Simulation summary

SO₂ adsorbed on the Ir(111)(2×2)-O surface with O in fcc hollows at 1/4 ML, coverage 0.98 per nm², intact | rev-vdW-DF2 (remark: a bond of the surface opens) | shortest S_ads–O_surf bond distance: 1.56 angstrom